crystal  space group  case  method  remark  result  lab value
hexagonal silica  P6322  Be replacing Si (BeSi), 1/12 substitution  PBEsol  doubtful: the cell's symmetry or starting geometry may have kept it from a lower structure  calculated largest energy gap near the Fermi level 5.120 eV; calculated HOMO-LUMO gap 0.185 eV  undoped SiO2 (α-quartz, P3121): band gap 8.9 eV
Ca3IrIn3Ge2  P-62m  (10-10) surface, 12.6 Å film  r²SCAN  -  surface formation energy 0.94 J m⁻²  -
cubic ScAuAgGa  F-43m  (110) facet, film 4.6 angstroms in thickness  HSE06  -  calculated band gap 0.00 eV  -
orthorhombic Zr3C2  Immm  -  r²SCAN  -  calculated band gap 0.00 eV  -
cubic Fr2NaAsBr6  Fm-3m  (110) facet, film 15.6 angstroms in thickness  r²SCAN  -  calculated minimum direct band gap 2.883 eV  -
orthorhombic Fe2Ir  Cmcm  -  r²SCAN  not the ground state  DOS near E_F (about ±0.2 eV) 1.435 states/eV per atom; electron spin polarization in an energy window around E_F -15.92 %; highest spin magnetic moment among all atomic sites 2.735 μ_B  -
orthorhombic LuPd2Si  Pnma  Sb replacing Si (SbSi), 1/8 substitution  HSE06  -  DOS near E_F (about ±0.4 eV) 0.285 states/eV per atom  -
rhombohedral LiTi3O6  R3  neutral Ti monovacancy (VTi) (site 1 of 3), 40-atom host supercell  r²SCAN  -  net spin magnetization integrated over the cell 0.000 μ_B; highest spin magnetic moment among all atomic sites 0.000 μ_B  -
Ti2GaC MAX phase  P63/mmc  -  r2SCAN+rVV10  -  DOS near E_F (about ±0.4 eV) 0.355 states/eV per atom  -
beta1-Cu3Al  -  vanadium replacing Al, 1/8 substitution  PET-OMat-S (machine-learned potential)  -  substitution energy E_sub 1.65 eV  -
AgGa6Sn  P4/mmm  neutral Sn vacancy, 32-atom cell, from the pure elements  vdW-DF2  doubtful: it includes the strain energy of another functional's geometry  E_form -1.12 eV  -
monoclinic Zn3Cd5Hg2Se2Te8  Pm  -  PET-OMat-S (machine-learned potential)  -  atomic volume 33.1 Å^3/atom  -
tetragonal Y4ZnSe3  I4/mmm  neutral Zn monovacancy (VZn), relative to the pure elements, supercell of 32 atoms  r2SCAN+SOC  -  E_form 1.29 eV  -
monoclinic MgPbBr4  P2/m  -  HSE06+D3  -  atomic volume 32.1 Å^3/atom  -
tetragonal Y4PtIn3  P4/mmm  -  HSE06  -  calculated band gap 0.00 eV  -
orthorhombic Sc4InS2  Cmcm  neutral In monovacancy (VIn), 28-atom host supercell  HSE06  -  DOS near E_F (about ±0.4 eV) 0.505 states/eV per atom  -